Computed values

When Pd2B [Pnnm, no. 58] is calculated with PBEsol, the formation enthalpy is -0.29 eV/atom.